Calculations on Ru(C6H6)(chd) adsorbed on Ru(0001) precovered with 7.5 NH per nm² (1.59 nm² cell, chd: 1,3-cyclohexadiene) with r²SCAN+rVV10//rev-vdW-DF2 (remark: the same calculation in rev-vdW-DF2 missed its lab check on clean surfaces; it binds differently on the clean surface) yield a change in adsorbate binding energy from the clean surface (positive = weakened, negative = strengthened) of 1.05 eV.